Computed values

| formula | space group | functional | remark | energy of mixing from Y2O3 and Y2S3 in the Pbcn structure [meV/atom] |
|---|---|---|---|---|
| Y4S3O3 | Pnc2 | DFT-LDA | doubtful: it includes the strain energy of another functional's geometry | 160.7 |